DFT results

According to RPA@r²SCAN, MgAs2O6 (No. 162) has a formation energy of -1.90 eV atom⁻¹.

According to SevenNet-l3i5 (machine-learned potential), TiMo7 (No. 123) has a formation energy of -0.09 eV atom⁻¹.

According to DFT-PBEsol, NbW3 (No. 71) has an electrical resistivity at 300 K of 3.8 micro-ohm cm.

According to DFT-PBEsol, Co3Al (No. 139) has a density of states within about 0.4 eV of the Fermi energy of 1.174 states/eV per atom, a spin polarization around the Fermi energy of -63.56 % and a highest spin magnetic moment among all atomic sites of 1.706 μ_B.

At the PET-OMAD-S (machine-learned potential) level, BaTe (No. 221) (-0.5% biaxial strain in the (001) plane) shows an E_strained − E_unstrained of 0.507 meV per atom and a ⟨σ∥⟩ (tension positive) of -0.442 GPa.

At the PET-OMAD-S (machine-learned potential) level, Mg2Cd2Se3S (No. 44) shows a volume of 20.7 Å^3/atom.

According to DFT-r2SCAN, TiAlSi (P-62m) has a volume of 14.9 Å^3/atom.

According to PET-OMAD-S (machine-learned potential), Pb3Zn2SeTe4 (R3m) (remark: without LO-TO splitting) has a highest phonon wavenumber at q = 0 (without LO–TO splitting) of 195 cm-1.

At the WC level, wurtzite BP (No. 186) shows an E − EZB of 10.21 meV per atom.

At the DFT-PBEsol level, Ga2Te3 (No. 109) shows a volume of 34.4 Å^3/atom.

At the MACE-MPA-0 (machine-learned potential) level, NbIrPb (No. 216) (remark: without LO-TO splitting) shows a highest phonon wavenumber at q = 0 (without LO–TO splitting) of 154 cm-1.

At the DFT (LDA) level, BeO (P42/mnm) (+2% uniaxial strain along [110], other dimensions held) shows a lowest ω_opt(Γ) (< 0 if imaginary) of 188.1 cm-1.

At the DFT-r2SCAN level, TaRuN2 (No. 25) shows a formation energy of -0.41 eV atom⁻¹.

According to DFT-r2SCAN, Au2HgSiSSe3 (No. 8) has a formation energy of -0.22 eV atom⁻¹.

According to PET-OMat-S+D3(BJ) (machine-learned potential), TiCl2 (R3m) (remark: without LO-TO splitting) has a highest phonon wavenumber at q = 0 (without LO–TO splitting) of 393 cm-1.

At the PET-MAD-S 1.6 (machine-learned potential) level, Cs2ThAu2Se4 (No. 12) shows a lowest ω_opt(Γ) (< 0 if imaginary) of 27.95 cm-1.